First-principles data

formula; symmetry; method; result
HfTa3W4; P4/mmm; SG4; density of states within about 0.2 eV of the Fermi level 0.923 states/eV per atom
Cs2SeI6; Fm-3m; PBEsol; volume 41 Å³ per atom